Computed values

rhombohedral silver magnesium fluoride (AgMgF3) in No. 167 by a search for hops corrected in HSE06 (with a learned potential, which alone relaxed some or all structures) -> HSE06 hybrid-functional diffusion barrier of fluorine vacancies along the easiest route 0.411 eV